Computed values

Task: estimate the r2SCAN result for orthorhombic Fe2Se2Y5 (Cmcm, #63).
Answer: smallest iron–iron separation d_min 2.32 Å, minimum yttrium–iron bond distance d_min 2.90 Å and minimum yttrium–selenium bond distance d_min 2.99 Å

Task: estimate the r2SCAN result for the 193Ir Mössbauer spectrum of WFeIr2 (Pmmm).
Answer: isomer shift (IS) at the Ir site relative to Ir metal 0.78 mm/s

Task: estimate the HSE06 result for triclinic C5H11CuN3O3 (P-1, #2).
Answer: computed VBM–CBM gap 4.44 eV

Q: What does r2SCAN give for tetragonal AlCaIr2Ta (I-4m2, #119)?
A: The incompressibility is 148 GPa.

Task: estimate the r²SCAN+rVV10 result for KNaRhCl6 (P312).
Answer: minimum rhodium–chlorine bond distance d_min 2.32 Å, minimum sodium–chlorine bond distance d_min 2.74 Å and minimum potassium–chlorine bond distance d_min 3.06 Å

Q: What does r2SCAN give for tetragonal Ga2LaSn (P4/mmm, #123)?
A: The optical reflectivity R at 450 nm is 67 %, the optical reflectivity R at 550 nm is 74 %, the optical reflectivity R at 633 nm is 74 % and the optical reflectivity R at 650 nm is 73 %.

Task: estimate the r²SCAN+rVV10 result for K3Cr3TaSe8 (R-3m).
Answer: Cr quadrupolar coupling magnitude 8.38 MHz and frequency of the uppermost Cr NQR line 4.19 MHz

Q: What does r2SCAN give for tetragonal AuFeZr2 (P4/mmm, #123)?
A: The largest on-site spin moment (sphere-integrated) is 2.12 μB.

Q: What does r2SCAN give for monoclinic Au5PdZr6 (C2/m, #12)?
A: The density of states at the Fermi energy is 0.69 per eV per atom.

Task: estimate the r2SCAN result for AgNiS2 (R-3m).
Answer: Vzz at the S nucleus 0.80 ×10²¹ V/m², asymmetry parameter of the electric field gradient at S 0.00, S quadrupolar coupling magnitude 1.34 MHz and frequency of the uppermost S NQR line 0.668 MHz

Task: estimate the r2SCAN result for CdRhF6 (R-3).
Answer: ratio of bulk to shear moduli (K/G) 2.02, speed of sound (longitudinal) 3.13 km s⁻¹, transverse speed of sound 1.71 km s⁻¹, Debye sound velocity vD 1.91 km s⁻¹, characteristic Debye temperature Θ 237 K and minimum lattice thermal conductivity κ_min 0.64 W m-1 K-1

Task: estimate the r2SCAN result for orthorhombic NiPdPt (Cmcm, #63).
Answer: Ni 3d projected DOS at the Fermi level (states/eV per Ni atom) 0.93, Pd 4d projected DOS at the Fermi level (states/eV per Pd atom) 0.60 and Pt 5d projected DOS at the Fermi level (states/eV per Pt atom) 0.61

Task: estimate the r2SCAN result for triclinic MoNi3Pt (P-1, #2).
Answer: smallest molybdenum–molybdenum separation d_min 2.48 Å, smallest nickel–nickel separation d_min 2.52 Å and minimum nickel–platinum bond distance d_min 2.53 Å

Task: estimate the r²SCAN+rVV10 result for monoclinic C13H19NO3 (P21, #4).
Answer: ratio of bulk to shear moduli (K/G) 1.88, speed of sound (longitudinal) 4.24 km s⁻¹, transverse speed of sound 2.36 km s⁻¹, Debye sound velocity vD 2.63 km s⁻¹, characteristic Debye temperature Θ 393 K and minimum lattice thermal conductivity κ_min 1.3 W m-1 K-1

Q: What does r2SCAN give for orthorhombic Ga2Ta3Zr (Fmm2, #42)?
A: The electronic density of states N(EF) with SO coupling is 0.52 per eV per atom.

Task: estimate the r²SCAN+rVV10 shifted to the HSE06 gap result for cubic Cl6TiTl2 (Fm-3m, #225).
Answer: RI (long-wavelength limit) 2.14, ε∞ 4.58, 589 nm refractive index 2.26, Abbe value 12, photon energy hν at the 1 per micron onset of direct absorption 3.39 eV and computed absorption edge offset above Eg 0.39 eV